{"compound": "rhombohedral Zr2W3Re(11-20) surface", "space_group": "R-3m", "method": "r²SCAN", "surface energy [J/m²]": 3.20}
{"compound": "triclinic SrSb3S3Br5(100) surface", "space_group": "P1", "method": "r2SCAN+rVV10", "remark": "may be polar", "surface energy [J/m²]": 0.24}
{"compound": "hexagonal GdHS(30-31) surface", "space_group": "P-6m2", "method": "r²SCAN", "surface energy [J/m²]": 1.12}
{"compound": "orthorhombic Cu2O (dicopper oxide)", "space_group": "Ima2", "system": "(001) surface plane", "method": "r2SCAN+U+rVV10", "remark": "may be polar", "surface energy [J/m²]": 1.37}
{"compound": "monoclinic B2SO6(010) surface", "space_group": "P21/c", "method": "r2SCAN+rVV10", "surface energy [J/m²]": 0.30}
{"compound": "triclinic Mg4InGa7Te16(111) surface", "space_group": "P1", "method": "r²SCAN", "surface energy [J/m²]": 0.38}
{"compound": "tetragonal ZrPt5Al(111) surface", "space_group": "P4/mmm", "method": "GGA-PBEsol", "surface energy [J/m²]": 2.21}
{"compound": "triclinic KMg3AlGe3O10(OH)F(001) surface", "space_group": "P1", "method": "r²SCAN", "surface energy [J/m²]": 0.26}